* La2MgZnTe5 (Cmc21), Zr on La's site, site 4a at 0 0.13 0.38, in the growth that favours it most: r2SCAN+rVV10 with HSE06 band edges defect formation energy of the +1 charge state for E$_{F}$ at the valence band edge 0.42 eV, defect formation energy of the 0 charge state for E$_{F}$ at the valence band edge 1.40 eV, defect formation energy of the -1 charge state for E$_{F}$ at the valence band edge 3.25 eV